Computed values

crystal  system  theory  remark  result
free-standing cubic (P$\bar{4}$3m) HfO$_2$(111) slab with 5 cation layers  with 4 H2O taken up on each face per 44 Å² cell  one-shot HSE06 on r²SCAN+rVV10 orbitals and geometries  the same calculation in r2SCAN+rVV10 missed its lab check; the film left that phase as it relaxed, and what it became depends on the search; the bare film was held to its symmetry  ΔE per adsorbed H$_2$O with respect to the clean film (negative when adsorption is favored) -1.088 eV
slab model of the orthorhombic Pca21 Hf$_{0.5}$Zr$_{0.5}$O$_2$ (011) surface (free-standing, 8 cation layers)  polar axis c, Hf and Zr in alternate planes, with 2 H2O taken up on each face per 37 Å² cell  r²SCAN+rVV10  this method missed its lab check; includes the effect of the field from its faces' net charge; it may have no barrier to the lower form; rough, as the bare film leaves this phase; only metastable  ΔE per adsorbed H$_2$O with respect to the clean film (negative when adsorption is favored) -1.360 eV
slab model of the orthorhombic Pca21 ZrO$_2$ (001) surface (free-standing, 3 cation layers)  polar axis c, with 1 × (OH⁻ added on the positive face and H⁺ added on the negative face) per 27 Å² cell  one-shot HSE06 on r²SCAN+rVV10 orbitals and geometries  not checked against measurements; rough, as the bare film leaves this phase  reaction energy ΔE per +/− charge pair deposited on the surfaces of the adsorbate-free slab, with H$_2$O as reactant (negative if downhill) -0.332 eV